First-principles data

cubic MnAuNiIn (F-43m); DFT (PBE) (remark: doubtful: it includes the strain energy of another functional's geometry); heat of formation -0.07 eV atom⁻¹
orthorhombic AlB3As4 (Imm2); PBE+D2 (remark: doubtful: it includes the strain energy of another functional's geometry); heat of formation 0.56 eV atom⁻¹
monoclinic LiH4GaO4 (P2/m); PBE+D3(BJ); heat of formation -1.39 eV atom⁻¹
orthorhombic Pb2SnHgTe4 (Imm2); MACE-MPA-0 (machine-learned potential); heat of formation -0.29 eV atom⁻¹
orthorhombic CSi11 (C222); DFT (PBEsol); heat of formation 0.40 eV atom⁻¹
orthorhombic NbSi (Cmmm); MACE-MPA-0 (machine-learned potential); heat of formation -0.32 eV atom⁻¹
hexagonal YGa5 (P6/mmm); RPBE (remark: doubtful: it includes the strain energy of another functional's geometry); heat of formation -0.16 eV atom⁻¹
orthorhombic ordered Hf0.75Zr0.25O2 (Pmm2); SevenNet-l3i5+D3(BJ) (machine-learned potential); heat of formation -3.53 eV atom⁻¹